rhombohedral BaSr₂Ru₃O₉ (space group R3m)
functional: SevenNet-0 (machine-learned potential)
remark: doubtful: the cell and its end members may not have kept one structure
energy of mixing from BaRuO3 and SrRuO3 in the R-3m structure: 0.944 meV/atom